{"formula": "TiN(111)/orthorhombic Hf0.5Zr0.5O2/TiN(111) stack with 5.6 additional O atoms per nm²", "case": "Zr atom (bonded to 8 O at 2.01 to 2.44 Å; bonded to the added O; 2.8 Å into the orthorhombic Hf0.5Zr0.5O2 from the electrode's outer plane that the polarization points away from) at interstitial O (1.5 Å into the orthorhombic Hf0.5Zr0.5O2 from the electrode's outer plane that the polarization points away from) in a stack", "xc": "LAK ΔSCF on r2SCAN geometries", "remark": "atoms' shifts narrowly missed their lab check; one small model of the interface; the oxide has a head-to-head domain wall; includes a wider rearrangement of the stack; atoms move off their sites; without the defect, a final state screened by an electron from the metal, up to 1 eV under the poorly screened one; a final state screened by an electron from the metal, up to 1 eV under the poorly screened one", "Zr 3d binding energy shift with respect to the same atom without the defect [eV]": -0.27}
{"formula": "a-Hf0.5Zr0.5O2 on a-SiO2", "case": "Zr atom (bonded to 6 O at 1.96 to 2.52 Å; 1.8 Å from the defect's centre; 2.3 Å into the amorphous Hf0.5Zr0.5O2 from the interface) at an O vacancy (charge +2; 2.7 Å into the amorphous Hf0.5Zr0.5O2 from the interface) in a stack", "xc": "r2SCAN ΔSCF on HSE06 geometries", "remark": "atoms' shifts narrowly missed their lab check; one small model of the interface; includes a wider rearrangement of the stack; atoms move off their sites", "Zr 3d core-level shift with respect to the mean binding energy in the interior of a-Hf0.5Zr0.5O2 without the defect [eV]": 0.48}
{"formula": "orthorhombic Hf0.5Zr0.5O2 film between (001)-oriented tungsten electrodes, with 6.0 extra oxygen atoms per square nanometer", "case": "Zr atom (bonded to 7 O at 2.06 to 2.28 Å; bonded to the added O; 2.7 Å into the orthorhombic Hf0.5Zr0.5O2 from the electrode's outer plane that the polarization points towards) at interstitial O (1.9 Å into the orthorhombic Hf0.5Zr0.5O2 from the electrode's outer plane that the polarization points towards) in a stack", "xc": "PBEsol ΔSCF on r2SCAN geometries", "remark": "atoms' shifts narrowly missed their lab check; one small model of the interface; the stack has a lower, rebuilt form; includes a wider rearrangement of the stack; without the defect, a final state screened by an electron from the metal, up to 1 eV under the poorly screened one; a final state screened by an electron from the metal, up to 1 eV under the poorly screened one", "Zr 3d binding energy shift with respect to the same atom without the defect [eV]": -0.07, "Zr 3d ΔBE, initial-state part (with defect minus without, same atom) [eV]": -0.31, "final-state relaxation contribution to the Zr 3d BE shift vs. the same atom with no defect [eV]": 0.24}
{"formula": "corundum (alumina)", "case": "complex formed by a Zr substitutional on Al and a Zr substitutional on Al, charge -2, atom: Zr with 6 O at 2.11 to 2.27 Å and 1 Zr at 2.49 Å, part of the defect", "xc": "HSE06 ΔSCF on r2SCAN geometries", "remark": "such values missed their lab check, which had only other elements", "Zr 3d BE shift referenced to the zirconium-on-aluminum defect with charge +1 [eV]": -7.22}